DFT results

aqueous-phase Si–N bond cleavage by H2O, aided by F⁻, in the SiN_x model cluster Si(OH)3-NH2, 3 further explicit waters, etchant at 1 mol/L, an alternative to the lowest path found, associative path by DLPNO-CCSD(T)/CBS//B3LYP-D4 plus ωB97M-V/SMD solvation (remark: this method missed its lab check; ωB97M-V's Si-N barriers are far below those from measured etch rates) => overall free-energy barrier ΔG‡ (25 °C, largest climb from the reactants or any earlier minimum) 67.3 kJ/mol
V_N near the Al2O3/GaN(0001) interface, 1.5 Å into the GaN from interface 1, the Ga face, (0001), of GaN against Al2O3 by DFT-HSE06 (remark: one site in one model; one charge is only metastable; this method missed its lab check) => (-1/-2) charge transition level above the VBM of GaN 4.12 eV, (-1/-3) charge transition level above the VBM of GaN 4.09 eV, (-2/-3) charge transition level above the VBM of GaN 4.05 eV
gaseous IrH(PF3)4, 10 Pa in 100 Pa of N2 by unimolecular rate theory on ωB97M(2)//PBE0-D3(BJ) (remark: the same calculation in ωB97M-V missed its lab check on main-group rates) => log10 of the upper limit to the total single-step unimolecular decomposition rate in s⁻¹ at 100 °C -4.1, log10 of the upper limit to the total single-step unimolecular decomposition rate in s⁻¹ at 200 °C 1.1, log10 of the upper limit to the total single-step unimolecular decomposition rate in s⁻¹ at 300 °C 4.5, log10 of the upper limit to the total single-step unimolecular decomposition rate in s⁻¹ at 400 °C 6.3, temperature where the upper bound to the summed rate of one-step unimolecular decomposition pathways equals 0.01 s⁻¹ 135 °C
orthorhombic Al3Ni5 in Cmmm, Cl_Ni, the 2a Ni site, with the a axis shorter than b by RPBE (remark: not checked against measurements) => defect formation energy relative to the lowest-energy Cl site at the Ni-rich limit where a native defect becomes spontaneous 0.66 eV, defect formation energy relative to the lowest-energy Cl site at the Al-rich limit where a native defect becomes spontaneous 0.13 eV, formation energy above that of the most favorable Cl site, for chemical potentials at the middle of their allowed range 0.23 eV
Ga-Zn-O in the amorphous phase (Ga:Zn at. ratio 2:1), Ga atom (bonded to 4 O at 1.80 to 1.89 Å) (the higher in coupling of 2 such), defect-free, quenched sample 2 by LAK on r²SCAN geometries (remark: such values missed their lab check; a learned potential made the glass; the sign means little, as η is near 1) => ⁷¹Ga quadrupolar coupling constant C_Q -10.8 MHz
nickel disilicide, (110)-oriented surface, fluorite structure, unreconstructed, terrace ending in a whole Si-Ni-Si layer, vicinal to (111), lowest-energy edge termination in PBEsol at midway chemical potentials, whose least coordinated atom is Ni with 6 neighbours, stoichiometric by r²SCAN+rVV10 on rescaled PBEsol geometries (remark: not checked against measurements) => specific surface energy 1.4 J/m2
AlN (10-10) face with all top aluminum sites singly occupied by NH2 and all top nitrogen sites singly occupied by hydrogen, surface Al atom (bonded to 4 N; 1.7 Å below the surface's top heavy atom; one of 6 alike) by HSE06 ΔSCF on r²SCAN+rVV10 geometries (remark: its lab check passed, but had no case like this) => aluminum 2p3/2 core-electron binding energy shift (ΔCEBE) from the same level in the substrate 0.02 eV
low quartz (silicon dioxide), Zn_Si, in its lowest form at each charge by DFT-r2SCAN (remark: the supercell may bias an open shell's anisotropy; not checked against measurements) => minimum eigenvalue of the elastic dipole tensor P(q = -1), electron chemical potential at the VBM (positive for a defect that expands the host) 0.9 eV, elastic dipole P_mid (intermediate eigenvalue, positive for outward expansion of the crystal), charge -1, EF = VBM 1.3 eV, largest elastic dipole eigenvalue at charge -1, Fermi energy at the valence-band maximum (positive if the lattice expands) 6.0 eV
cubic ruthenium monoaluminide in Pm-3m, isolated 1.04 nm thick (100) slab, 7 atomic layers, both faces Al-terminated, with 5.6 O atoms/nm² adsorbed in an ordered layer on the top face by DFT-r2SCAN (remark: this method missed its lab check on elements' work functions) => work function Φ averaged over both faces 3.89 eV
gas-phase reaction MoOF3 + NH3 → MoOF2(NH2) + HF by r²SCAN-D4//PBE0-D3(BJ) (remark: not checked against measurements) => heat of reaction at 298 K (ΔH, negative if exothermic) 29.7 kJ/mol
gaseous HfCpBr3, name: tribromo(cyclopentadienyl)hafnium by binary-encounter-Bethe (BEB) theory on Hartree-Fock orbitals with an ωB97M-V threshold (remark: not checked against measurements; Hartree-Fock's electronic state may differ from DFT's) => peak electron-impact TICS 25.2 Å², position of the maximum in the electron ionisation cross-section 68 eV
surface step C2H2(ads) → CHC(ads) + H(ads) on CsCl-structured RuSi(110) with mixed Ru/Si termination by harmonic transition-state theory on r²SCAN+rVV10//rev-vdW-DF2 (remark: the same calculation in rev-vdW-DF2 missed its lab check on barriers) => log10 kf(200 °C) in s⁻¹ 1.3, log10 kf(300 °C) in s⁻¹ 3.5, log10 kf(400 °C) in s⁻¹ 5.0, log₁₀(k_−1/s⁻¹), reverse step, per site with θ = 1 for each reacting adsorbate, T = 300 °C 5.0, log10 of the reactive sticking probability at 300 °C 0.0